Task: estimate the DFT-r2SCAN result for hieratite (F6K2Si) ((001) in-plane biaxial strain of +3%).
Answer: min. optical phonon freq. at Γ (imag. as negative) 44.37 cm-1, ε∞ (isotropic average) 1.837, orientationally averaged refractive index in the long-wavelength limit 1.355 and double refraction (ne − no) -0.003
In experiments on unstrained F6K2Si (I1_1 type, Fm-3m), the refractive index is 1.3391 (at 589 nm).

Q: What does r²SCAN+D3(BJ) give for trigonal B2InN2Sb [P3m1, no. 156]?
A: The DOS near EF (about ±0.2 eV) is 0.122 states/eV per atom.